Computed values

When Pt3S2SeOTe2 [Cm] is calculated with GGA-PBEsol, the longitudinal speed of sound in a polycrystal is 3.152 km/s, the transverse speed of sound in a polycrystal is 1.849 km/s and the elastic Debye temperature is 227.2 K.